Computed values

Q: What does r2SCAN+rVV10 give for the etch step (*N)2(*NH)SiCl + HF(g) + HF(g) → (*N)2(*NH)SiF + HCl(g) + HF(g) (HF replacing Cl, with a second HF as the proton's relay) on (0001)-oriented β-Si3N4 capped with Cl and NH at respective areal densities of 6.0 and 6.0 per nm² (cell area 1.50 nm²)?
A: The ZPE correction to E_a (adsorbed state → TS) is -0.01 eV, the vibrational zero-point correction to the saddle-point energy relative to the infinitely separated reactants is 0.11 eV, the zero-point vibrational energy (ZPVE) correction to the coadsorption energy of the two unreacted molecules is 0.12 eV and the ZPVE term in ΔE_r (sep. reactants → sep. products) is -0.03 eV.

Task: estimate the transition-state theory on rev-vdW-DF2//r2SCAN+rVV10 result for 1-octanethiol adsorbed on a-SiO2 with a surface OH coverage of 4.1 per nm² (surface cell area 2.90 nm²) (remark: not checked against measurements; one patch of a glass that a learned potential made; the slab has a lower form).
Answer: Arrhenius activation energy E_a,des for desorption of the intact molecule, T = 250 °C 0.88 eV, lg(k_des/s⁻¹), molecular desorption, T = 150 °C 7.9, lg(k_des/s⁻¹), molecular desorption, T = 250 °C 9.9, lg(k_des/s⁻¹), molecular desorption, T = 350 °C 11.3 and lg(k_des/s⁻¹), molecular desorption, T = 450 °C 12.2

Q: What does rev-vdW-DF2//r2SCAN+rVV10 give for the reaction Al(CH3)3(g) + H* → Al(CH3)2* + CH4(g) (exchange with a surface group; the molecule's C atom bonds to the surface group's H atom, and the rest of the molecule stays on the surface) at a surface N adatom on H-covered AlN(0001)-2×2 with N adatoms (1.00 nm² cell) (remark: not checked against measurements)?
A: The reactant adsorption energy (negative if bound) is -1.55 eV, the energy change on going from the separated reactants to the separated products is -1.27 eV, the reaction energy to the adsorbed product state, referenced to the separated reactants, before desorption is -1.44 eV and the desorption energy of the gas-phase product is 0.18 eV.

Task: estimate the rev-vdW-DF2 result for an ordered monolayer of the phosphonic acid C2H7O3P (R-PO(OH)2 → RPO3H* + H*, R = ethyl, H* on a surface anion) on unmodified WO3(001) in the monoclinic phase (packing density 3.69 molecules/nm², 2 per supercell) (remark: not checked against measurements; protons moved, so the layer isn't quite the equation's product).
Answer: energy of reaction per attached molecule starting from the unfunctionalised substrate and the gas (negative if downhill) -2.10 eV and area-normalised energy of reaction between the uncoated substrate and the vapour (negative when exothermic) -7.8 eV/nm²

Task: estimate the TASK result for oxygen vacancy with incorporated selenium near the interface between amorphous Al2O3 and the amorphous InGaZnO4 beneath it (z = 0.6 Å into amorphous Al2O3, with z = 0 at interface 1) (remark: one site in one model; shallow levels aren't counted; the passivant doesn't stay bonded at the defect; includes a wider rearrangement of the stack; its depth differs with its charge).
Answer: stable defect charge at E_F − E_V = 0, with E_V that of a-InGaZnO4 4 e and most stable charge state when E_F lies at the CBM of a-InGaZnO4 0.00 e

Task: estimate the r2SCAN with semicore states result for an O atom (bonded to 1 In, 1 Ga and 1 Zn at 1.81 to 2.10 Å) (the lower in coupling of 2 such) in amorphous InGaZnO4 of low density (5.53 g/cm³) (defect-free, quenched sample 1) (remark: such values missed their lab check; a learned potential made the glass).
Answer: ¹⁷O NMR quadrupolar coupling parameter C_Q 4.37 MHz

Task: estimate the B2GP-PLYP-D3(BJ)//ωB97X-D3(BJ) result for the gas-phase dissociative ionization e⁻ + Ga(allyl)Me2 → Ga(allyl)Me + CH3⁺ + 2 e⁻ (remark: not checked against measurements).
Answer: thermodynamic threshold (T = 0 K) 12.91 eV

Q: What does ωB97M-V//ωB97X-D3(BJ) give for the reaction MoCl(CO)2(g) + e⁻ → MoCl(CO)(g) + CO⁺(g) + 2e⁻ (remark: not checked against measurements; a ground state's spin is unsure)?
A: The thermodynamic threshold (T = 0 K) is 15.37 eV.

Task: estimate the HSE06 on r2SCAN+rVV10 geometries result for polar orthorhombic HfO2 (space group 29) with cation-site Ba at 3.12% and compensating O vacancies on 1.56% of the O sublattice (Hf31BaO63 SQS supercell, one configuration, matched to the polar phase's (001) plane at 0% biaxial strain, own lowest-energy orientation) (remark: not checked against measurements).
Answer: calculated electronic band gap (counting any defect levels) 5.58 eV

Task: estimate the r2SCAN-D4/SMD//B3LYP-D4 with 12 explicit outer waters result for the reaction of [B(OH)3] with H2O2 in water to give [B(HO2)(OH)2] and H2O (ligand, in any protonation state: peroxide) (remark: not checked against measurements, and ωB97M-V/SMD's mean absolute error on binding constants is 1.8 log units).
Answer: decimal logarithm of the equilibrium constant K at 25 °C 0.5

Q: What does ωB97M-V/SMD//B3LYP-D4 give for silicon nitride Si-N scission by OH⁻ with N(CH3)4⁺ (aqueous, cluster model Si(NHSiH3)2F-NHSiH3) (with 3 extra water molecules treated explicitly, 1 mol L⁻¹ preassembled etchant, via an associative pathway) (remark: this method missed its lab check; ωB97M-V's Si-N barriers are far below those from measured etch rates)?
A: The Gibbs free energy of activation ΔG‡ at 25 °C for the greatest climb from the reactants or any previously reached minimum is 38.0 kJ mol⁻¹ and the log10 of the Eyring rate constant per bond (s⁻¹) at 25 °C and 1 M preassociated etchant is 6.1.

Task: estimate the r2SCAN+rVV10 result for rock salt Ga0.75Sc0.25N with Gd on 12.5% of the cation sites (stress-free, one quasi-random Ga30Sc12Gd6N48 cell) (remark: the same calculation in HSE06 missed its lab check; 4f levels left out).
Answer: calculated electronic band gap (counting any defect levels) 1.88 eV

Task: estimate the rev-vdW-DF2 result for the CH3C(C)O* + O* → CH2C(C)O* + OH* step on the (321) surface of Mo (remark: this method missed its lab check).
Answer: reaction barrier referenced to the separately adsorbed reactants 1.33 eV

Q: What does r2SCAN+rVV10//rev-vdW-DF2 give for CH2C* → CH2* + C* on Co/Si-terminated CoSi(100) (remark: not checked against measurements; the surface itself rearranges; the slab's lower magnetic state isn't used)?
A: The reaction energy with each species adsorbed separately is 1.08 eV.

Q: What does HSE06 on r2SCAN+rVV10 geometries give for polar orthorhombic HfO2 (space group 29) with cation-site Al at 6.25% and compensating O vacancies on 1.56% of the O sublattice ((001) film under -1% biaxial strain, one quasirandom Hf30Al2O63 supercell, lowest of the unconstrained polarization-reversal paths found, 32 f.u. reversed)?
A: The calculated electronic band gap (at the transition state) is 5.47 eV.

Task: estimate the DFT (r2SCAN) result for an As substitutional on Ca in fluorite CaF2 (remark: a lower state may be missing).
Answer: unpaired-electron count n_unp at a net charge of -5 0.0

Q: What does r2SCAN+rVV10 give for a pseudomorphic Ti overlayer on Ir(110)?
A: The biaxial misfit strain relative to fcc (110) at equal atomic volume (tensile positive) is -6.4 %.

Task: estimate the hybrid DFT (HSE06) result for chlorine on oxygen's site in a stack of monoclinic ZrO2(010) sandwiched between TiN(001) electrodes (distance to the outermost electrode plane 2.3 Å, interface 1, neighbours: 1 Ti, 2 Zr, sheet density 9.2×10¹³ cm⁻²) (remark: one site in one model; includes another atom's leaving its site; not checked against measurements).
Answer: formation energy at the metal gate Fermi level, chemical potentials from Cl2 and O2 molecules 4.47 eV

Task: estimate the transition-state theory on r2SCAN+rVV10 result for the reaction HfCp(NMe2)3 → Hf(C5H5)(NMe2)2* + NMe2* (HfCp(NMe2)3 = (cyclopentadienyl)tris(dimethylamido)hafnium) at a full inhibitor layer of benzenethiol (bound by PhSH → C6H5* + S* + ½ H2; 2.0 per nm²) on bare (110) face of tungsten (10 Pa gas pressure, 1.48 nm² cell) (remark: not checked against measurements; the inhibitors move aside, over an unknown barrier; with estimated vibrations).
Answer: lg(A/s⁻¹) for the forward reaction of the adsorbed reactant, T = 250 °C 8.2 and log10 k_fwd (k_fwd in s⁻¹, adsorbed reactant) at 250 °C -15.1

Q: What does r2SCAN+rVV10 give for a 6-atom Mo cluster on TiN(111), with a full layer of O in the places of the next N, and H on one O in three (remark: an idealized termination; this method missed its lab check; reactions weren't searched for, so a lower one may exist)?
A: The energy of a surface-bond-breaking form relative to the ground-state intact form is -1.19 eV.

Task: estimate the rev-vdW-DF2//r2SCAN+rVV10 result for N2O on Si(110) whose top Si atoms each carry one H (non-dissociative adsorption, θ = 0.80 nm⁻²) (remark: not checked against measurements; at best metastable, as a reacted form is lower in r2SCAN+rVV10).
Answer: ΔE_ads (negative means binding) -0.13 eV

Q: What does r2SCAN on r2SCAN+rVV10 geometries give for one Cl2 molecule in phosphosilicate glass (P/Si molar ratio 0.125, simulated as Si32P4O74) (guest in the most stable position of one cell, its centre 2.67 Å from the nearest atom of the empty glass, nearest guest–host pair Cl–O at 2.84 Å) (remark: not checked against measurements; the glass is a bond-switching model)?
A: The incorporation energy relative to the isolated gas species (negative if bound) is 0.40 eV.

Q: What does DFT (PBEsol) give for S substituting for Si at the metastable form of the coincidence interface of C54 TiSi2(001) with N-terminated wurtzite AlN(000-1) (one solute atom per 0.79 nm², matched at 4:9 surface cells, rotated by 0.1°, AlN strained by 2.5% and 1.9%, with a the shortest axis and c the longest) (remark: the same calculation in r2SCAN missed its lab check; an idealized interface, with no sites tried inside the AlN; the clean interface may be only metastable; the conductor would break within itself first; includes a transfer of charge that parted faces wouldn't have)?
A: The Rice-Wang change in work of separation per solute atom, solute on the AlN fracture surface (negative if embrittling) is -0.51 eV.

Q: What does optB88-vdW//rev-vdW-DF2 give for a layer of adsorbed NH3 on Si-terminated hexagonal MoSi2(10-11) (supercell area of 1.07 nm²) (remark: not checked against measurements; at best metastable in rev-vdW-DF2)?
A: The adsorption energy per adsorbate averaged over the adlayer, 3.7 per square nanometre, negative if bound is -0.45 eV.